- Ge₅Se₆ [C2/m]: r2SCAN meta-GGA (remark: has imaginary modes) frequency of the most unstable phonon mode -45 1/cm, frequency of the highest phonon mode 211 1/cm
- Sr₄Bi₂O (strontium bismuth oxide) [I4/mmm]: r2SCAN+rVV10 (remark: has imaginary modes) frequency of the most unstable phonon mode -42 1/cm, frequency of the highest phonon mode 387 1/cm, highest zone-center longitudinal optical phonon frequency 328 1/cm
- SrIn₂TiF₈ (strontium indium titanium fluoride) [P2/m]: r2SCAN+U+rVV10 (remark: has imaginary modes) frequency of the most unstable phonon mode -73 1/cm, frequency of the highest phonon mode 686 1/cm, highest zone-center longitudinal optical phonon frequency 686 1/cm
- SrYAl₃O₇ (strontium yttrium aluminum oxide) [Cmm2]: r2SCAN meta-GGA (remark: has imaginary modes) frequency of the most unstable phonon mode -35 1/cm, frequency of the highest phonon mode 976 1/cm, highest zone-center longitudinal optical phonon frequency 976 1/cm
- VO(PO₄) [C2/c]: r2SCAN meta-GGA (remark: has imaginary modes) frequency of the most unstable phonon mode -587 1/cm, frequency of the highest phonon mode 1206 1/cm, highest zone-center longitudinal optical phonon frequency 1205 1/cm
- Y₂Zr₈O₁₉ (yttrium zirconium oxide) [P4̄m2]: r2SCAN meta-GGA (remark: has imaginary modes) frequency of the most unstable phonon mode -200 1/cm, frequency of the highest phonon mode 732 1/cm, highest zone-center longitudinal optical phonon frequency 704 1/cm
- Ca₃Ag(CO₃)₄ [C2]: r2SCAN meta-GGA (remark: has imaginary modes) frequency of the most unstable phonon mode -114 1/cm
- Ca₃La₂Ir₃O₁₄ (calcium lanthanum iridium oxide) [C2/m]: r2SCAN meta-GGA (remark: has imaginary modes) frequency of the most unstable phonon mode -66 1/cm
- antiperovskite Mn3NiN [Pm-3m]: r2SCAN meta-GGA (remark: has imaginary modes) frequency of the most unstable phonon mode -45 1/cm, frequency of the highest phonon mode 668 1/cm
- Ga2ThBr6 [Pnnm]: r2SCAN+rVV10 (remark: has imaginary modes) frequency of the most unstable phonon mode -17 1/cm, frequency of the highest phonon mode 201 1/cm, highest zone-center longitudinal optical phonon frequency 201 1/cm
- CaAg₂SiS₄ [I222]: r2SCAN meta-GGA (remark: has imaginary modes) frequency of the most unstable phonon mode -56 1/cm, frequency of the highest phonon mode 534 1/cm, highest zone-center longitudinal optical phonon frequency 534 1/cm
- Al₂SnS₄ (aluminum tin sulfide) [Cccm]: r2SCAN meta-GGA (remark: has imaginary modes) frequency of the most unstable phonon mode -66 1/cm, frequency of the highest phonon mode 519 1/cm, highest zone-center longitudinal optical phonon frequency 512 1/cm
- Ca₂MnTaO₆ (calcium manganese tantalum oxide) [P1̄]: r2SCAN+U (remark: has imaginary modes) frequency of the most unstable phonon mode -111 1/cm, frequency of the highest phonon mode 840 1/cm
- CrHfVO₆ (chromium hafnium vanadium oxide) [P4₂nm]: r2SCAN+U (remark: has imaginary modes) frequency of the most unstable phonon mode -40 1/cm, frequency of the highest phonon mode 804 1/cm
- La₂CuPtO₆ (lanthanum copper platinum oxide) [C2/m]: r2SCAN meta-GGA (remark: has imaginary modes) frequency of the most unstable phonon mode -61 1/cm, frequency of the highest phonon mode 648 1/cm, highest zone-center longitudinal optical phonon frequency 646 1/cm
- C₁₄H₁₀CoN₈O₂ [C2/m]: r2SCAN+rVV10 (remark: has imaginary modes) frequency of the most unstable phonon mode -47 1/cm, frequency of the highest phonon mode 3255 1/cm
- intermetallic VRh [P4/mmm]: r2SCAN meta-GGA (remark: has imaginary modes) frequency of the most unstable phonon mode -101 1/cm, frequency of the highest phonon mode 294 1/cm
- SrBiFeO4 [P21/m]: r2SCAN+U (remark: has imaginary modes) frequency of the most unstable phonon mode -63 1/cm, frequency of the highest phonon mode 729 1/cm, highest zone-center longitudinal optical phonon frequency 729 1/cm
- K₂WCl₆ (potassium tungsten chloride) [C2/m]: r2SCAN+U+rVV10 (remark: has imaginary modes) frequency of the most unstable phonon mode -33 1/cm, frequency of the highest phonon mode 349 1/cm
- AgRhS2 [R3m]: r2SCAN meta-GGA (remark: has imaginary modes) frequency of the most unstable phonon mode -27 1/cm, frequency of the highest phonon mode 384 1/cm
- Ba₂GeSe₂S₂ [P2₁/m]: r2SCAN+rVV10 (remark: has imaginary modes) frequency of the most unstable phonon mode -14 1/cm, frequency of the highest phonon mode 412 1/cm, highest zone-center longitudinal optical phonon frequency 412 1/cm
- MgCrTiS₄ (magnesium chromium titanium sulfide) [Imma]: r2SCAN meta-GGA (remark: has imaginary modes) frequency of the most unstable phonon mode -216 1/cm
- Bi₆ZrO₁₂ (bismuth zirconium oxide) [R3̄]: r2SCAN meta-GGA (remark: has imaginary modes) frequency of the most unstable phonon mode -209 1/cm
- Y₆VO₁₂ (yttrium vanadium oxide) [R3̄]: r2SCAN meta-GGA (remark: has imaginary modes) frequency of the most unstable phonon mode -54 1/cm
- Sr₄Ta₂O₉ (strontium tantalum oxide) [P6₃/m]: r2SCAN meta-GGA (remark: has imaginary modes) frequency of the most unstable phonon mode -33 1/cm, frequency of the highest phonon mode 815 1/cm
- BaAlF₆ (barium aluminum fluoride) [Fm3̄m]: r2SCAN meta-GGA (remark: has imaginary modes) frequency of the most unstable phonon mode -22 1/cm
- BiScS2 [C2/c]: r2SCAN+rVV10 (remark: has imaginary modes) frequency of the most unstable phonon mode -46 1/cm, frequency of the highest phonon mode 385 1/cm
- CsCl-type SrO: r2SCAN meta-GGA (remark: has imaginary modes) frequency of the most unstable phonon mode -88 1/cm, frequency of the highest phonon mode 461 1/cm, highest zone-center longitudinal optical phonon frequency 461 1/cm [observed: SrO (Fm-3m): zone-centre LO phonon = 487 cm⁻¹ (approximate, from high-frequency cut-off, second-order Raman)]
- TlH₅P₂O₈ [C2/c]: r2SCAN meta-GGA (remark: has imaginary modes) frequency of the most unstable phonon mode -422 1/cm, frequency of the highest phonon mode 3095 1/cm
- CaY₂F₈ (calcium yttrium fluoride) [Fmm2]: r2SCAN meta-GGA (remark: has imaginary modes) frequency of the most unstable phonon mode -48 1/cm, frequency of the highest phonon mode 540 1/cm, highest zone-center longitudinal optical phonon frequency 540 1/cm
- vacancy-ordered double perovskite Rb₂TeI₆ [P4/mnc]: r2SCAN+rVV10 (remark: has imaginary modes) frequency of the most unstable phonon mode -9 1/cm, frequency of the highest phonon mode 178 1/cm, highest zone-center longitudinal optical phonon frequency 177 1/cm
- P₂SeO₇ [Pa3̄]: r2SCAN meta-GGA (remark: has imaginary modes) frequency of the most unstable phonon mode -153 1/cm, frequency of the highest phonon mode 1234 1/cm